Crystal; System; Functional; Remark; E_c,int from the path's maximum slope, forward direction [MV/cm]; E_c (intrinsic, max. path slope, backward) [MV/cm]
wurtzite-structure Al0.67Sc0.33N containing 8.33 at.% calcium and 8.33 at.% hafnium relative to total cations; fully relaxed, one Al24Sc16Hf4Ca4N48 SQS, uniform switching through the layered hexagonal (P6_3/mmc) structure; r2SCAN meta-GGA; "the same calculation in r2SCAN+rVV10 missed its lab check; real films switch at far lower fields"; 9.1; 7.8
polar orthorhombic HfO2 (space group 29) with cation-site La at 6.25% and compensating O vacancies on 1.56% of the O sublattice; (001) thin film, in-plane biaxial strain -1%, one Hf30La2O63 quasirandom supercell, homogeneous ferroelectric switching along the Pbcm path in which O²⁻ penetrates the cation planes; r2SCAN meta-GGA; "the same calculation in r2SCAN+rVV10 missed its lab check; real films switch at far lower fields"; 18.9; 18.0
polar orthorhombic (Pca21) ZrO2 with Lu on 6.25% of the cation sites and compensating vacancies on 1.56% of the O sites; (111) film at -2% biaxial strain, one quasi-random Zr30Lu2O63 cell, uniform polarization reversal with the polar and spacer layers swapping roles; r²SCAN+rVV10; "this method missed its lab check; real films switch at far lower fields"; 8.7; 6.2
w-AlN with 6.25% Si and 2.08% compensating vacancies on the cation sublattice; film orientation (0001), biaxial strain 0%, one Al44Si3N48 SQS, switching path: uniform, via layered hexagonal; r²SCAN+rVV10; "this method missed its lab check; real films switch at far lower fields"; 37.4; 37.4
Y/W co-substituted Pca2₁ HfO2 (Y on 12.5% of cation sites, W on 6.25% of cation sites); σ = 0, Hf26Y4W2O64 SQS (one configuration), homogeneous P reversal through Pbcm, O anions traversing the metal planes; r²SCAN+rVV10; "this method missed its lab check; real films switch at far lower fields"; 21.2; 22.4
polar orthorhombic HfO2 (space group 29) with cation-site Sr at 6.25% and compensating O vacancies on 3.12% of the O sublattice; (111) thin film, in-plane biaxial strain +2%, one Hf30Sr2O62 quasirandom supercell, homogeneous ferroelectric switching along the Pbcm path in which O²⁻ penetrates the cation planes; DFT-LDA; "the same calculation in r2SCAN+rVV10 missed its lab check; the polar phase is strongly distorted; real films switch at far lower fields"; 19.3; 19.3
polar orthorhombic Hf0.5Zr0.5O2 (space group 29) with cation-site Mg at 6.25% and compensating O vacancies on 3.12% of the O sublattice; (111) thin film, in-plane biaxial strain 0%, one Hf15Zr15Mg2O62 quasirandom supercell, homogeneous ferroelectric switching along the Pbcm path in which O²⁻ penetrates the cation planes; DFT (PBEsol); "the same calculation in r2SCAN+rVV10 missed its lab check; real films switch at far lower fields"; 19.9; 16.1
anion-substituted wurtzite AlN with 2.08 C and 2.08 O atoms per 100 anion sites; stress-free Al48CN46O supercell, coherent polarization reversal via the layered hexagonal structure; r2SCAN meta-GGA; "the same calculation in r2SCAN+rVV10 missed its lab check; real films switch at far lower fields"; 31.9; 32.0